Simulation summary

Calculations on a neutral As interstitial in Pa3As4 (I-43d) (28-atom cell, As-rich) with SevenNet-0 (machine-learned potential) yield an E_f of 1.66 eV. Calculations on ULaAs2 (No. 123) with SevenNet-0 (machine-learned potential) yield a shear modulus (VRH average) of 30.28 GPa, a Hill-averaged Young's modulus of 78.93 GPa, an elastic stiffness coefficient c11 of 104.7 GPa, an elastic stiffness coefficient c12 of 77.80 GPa, an elastic stiffness coefficient c13 of 18.67 GPa and an elastic stiffness coefficient c33 of 161.8 GPa. With DFT-HSE06, we obtain for the (10-10) surface of IrLaSb (No. 189) (6.5 Å film) a computed Eg of 0.00 eV. With MACE-MPA-0 (machine-learned potential), we obtain for a Si substitutional on Al (next to 1 Ag, 6 Al and 5 Cu) in Al5Cu2Ag3 (No. 8) (1 in 15) an energy of substitution of 0.59 eV. With DFT-PBEsol, we obtain for a neutral N interstitial in Hf3ZrC2Te2 (P3m1) (32-atom cell, from the pure elements) an E_f of 1.00 eV. Calculations on a neutral O vacancy (site 2 of 4) in HfVSi2O7 (C2) (33-atom cell) with DFT-r2SCAN yield a net magnetic moment of the simulation cell (spin only) of 9 μ_B and a maximum atom-resolved spin moment of 2.409 μ_B. Calculations on the (100) surface of CdCs2AsH (No. 11) (14.5 Å film) with DFT-r2SCAN yield an E_vac − E_VBM of 2.19 eV. With DFT-r2SCAN, we obtain for a (101)-oriented slab of MoW2 (about 12 Å thick ({310} on the underlying cubic axes), with Ta for the outermost W) an electronic density of states near the Fermi level (within about 0.2 eV) of 0.551 states/eV per atom. Calculations on Ni4Au (C2/m) with PET-OMat-S (machine-learned potential) yield a bulk modulus of 183 GPa. With DFT-r2SCAN, we obtain for a Ca substitutional on In in rock salt indium monoselenide (1 in 16) an electronic density of states near the Fermi level (within about 0.4 eV) of 0.401 states/eV per atom. Calculations on InCuGe2O6 (No. 146) with DFT-r2SCAN yield an electronic density of states near the Fermi level (within about 0.4 eV) of 0.658 states/eV per atom. With DFT-PBEsol, we obtain for the (100) surface of BaRhGe3 (I4mm) (4.5 Å film) a workfunction of 3.56 eV. With DFT-r2SCAN, we obtain for the (100) surface of Cu2PtMn (No. 139) (7.4 Å film) an average nearest-neighbor distance of 2.580 Å, a film thickness (nucleus to nucleus) of 5.675 Å and a minimum atomic pair distance r_min of 2.558 Å. Calculations on the (100) surface of Al2In3PAs4 (No. 44) (8.3 Å film) with DFT-PBEsol yield a surface energy σ of 0.65 J m⁻². With DFT-HSE06, we obtain for a Pb substitutional on Mg (site 5 of 7) in AlZrMg14 (No. 38) (1 in 28) an energy of substitution of -0.25 eV. With SOGGA, we obtain for As substituting for P in Nb4InC2P (P-6m2) (1 in 4) an energy of substitution of 0.78 eV. Calculations on the (11-20) surface of Sn2Au2LaBa (No. 164) (4.8 Å film) with vdW-DF-C09 (remark: doubtful: it includes the strain energy of another functional's geometry) yield a surface energy σ of 1.12 J m⁻². Calculations on the (100) surface of MnFe3 (I4/mmm) (3.4 Å film) with DFT-PBEsol (remark: doubtful) yield an electronic density of states near the Fermi level (within about 0.2 eV) of 1.087 states/eV per atom and a maximum atom-resolved spin moment of 3.709 μ_B. Calculations on Ga substituting for Al (13-fold site) in TiFe2Al5 (I4/mmm) (1 in 20) with DFT-HSE06 (remark: doubtful: the cells may differ in a second way, such as a distortion that only some of them made, so their differences needn't come from the stated change) yield an electronic density of states near the Fermi level (within about 0.4 eV) of 0.247 states/eV per atom, a DOS spin polarization near EF of -4.18 %, a net magnetic moment of the simulation cell (spin only) of 18.8 μ_B and a maximum atom-resolved spin moment of 2.845 μ_B. Calculations on SnNi4Sr2Sb3 (No. 115) with optB88-vdW yield an electronic density of states near the Fermi level (within about 0.4 eV) of 0.596 states/eV per atom. With DFT-PBEsol, we obtain for the (100) surface of MoV6 (No. 12) (4.4 Å film) a surface energy σ of 3.05 J m⁻². With PET-MAD-S 1.6 (machine-learned potential), we obtain for RhTlFr2F6 (No. 225) an average volume per atom of 20.1 Å3/atom. Calculations on Nb2Ti2CN3 (No. 99) with DFT-PBEsol yield an electronic density of states near the Fermi level (within about 0.2 eV) of 0.407 states/eV per atom, a shear modulus (VRH average) of 192.4 GPa, a Hill-averaged Young's modulus of 478.6 GPa, an elastic stiffness coefficient c11 of 556.5 GPa, an elastic stiffness coefficient c12 of 247.2 GPa and an elastic stiffness coefficient c13 of 123.1 GPa. Calculations on the (100) surface of HgCu2SiS4 (No. 121) (5.4 Å film) with DFT-PBEsol yield an electron affinity (EA) of 4.75 eV. Calculations on a free-standing 2D crystal of ordered SnS0.25Se1.75 (No. 8) (2 layers) with rVV10 yield a hole effective mass mh* harmonically averaged over directions of 0.344 m₀. Calculations on neutral Rb on the K site in K2RbI3 (No. 164) (24-atom cell, from the pure elements) with PET-OMat-S (machine-learned potential) yield an E_f of -0.02 eV. With r2SCAN+SOC, we obtain for a Se substitutional on As in AlIn2N2As (No. 156) (1 in 4) an electronic density of states near the Fermi level (within about 0.4 eV) of 0.064 states/eV per atom. Calculations on Nb substituting for Ti in BaSrTiSe4 (P21/m) (1 in 4) with DFT-PBEsol yield a net magnetic moment of the simulation cell (spin only) of 1 μ_B and a maximum atom-resolved spin moment of 0.414 μ_B. With SCAN, we obtain for Nb2V3Al (R-3m) an electronic density of states near the Fermi level (within about 0.4 eV) of 1.056 states/eV per atom. With DFT-HSE06, we obtain for a Sc substitutional on Ca in calcium chloride (CaCl2) (No. 60) (1 in 8) (remark: doubtful: the cell isn't fully relaxed) a computed maximum bandgap in the neighbourhood of the Fermi energy of 4.674 eV, a computed HOMO-LUMO gap of 2.123 eV, a net magnetic moment of the simulation cell (spin only) of 1 μ_B and a maximum atom-resolved spin moment of 0.771 μ_B. As measured, undoped CaCl2 (Pnnm) has a band gap of 10.5 eV (single crystal, XPS and quantum yield). With DFT-HSE06, we obtain for a neutral Fe vacancy in Sn2ZnFeO6 (No. 146) (40-atom cell) an electronic density of states near the Fermi level (within about 0.4 eV) of 0.105 states/eV per atom, a DOS spin polarization near EF of -99.20 %, a net magnetic moment of the simulation cell (spin only) of 14 μ_B and a maximum atom-resolved spin moment of 3.981 μ_B. With DFT-HSE06, we obtain for Ge substituting for Al (next to 1 As and 3 P) in Al3B2P4As (Cm) (1 in 21) (remark: doubtful: the cell isn't fully relaxed) a computed maximum bandgap in the neighbourhood of the Fermi energy of 1.190 eV and a computed HOMO-LUMO gap of 0.000 eV.